Calculated properties

- hexagonal Nb5Si3 (space group P6_3/mcm), bismuth-on-silicon substitution, 8.33% Bi: r²SCAN (remark: doubtful: the average over energy may be far from the value at the Fermi level itself, and can even change the other way) density of states within about 0.4 eV of the Fermi energy 0.555 states/eV per atom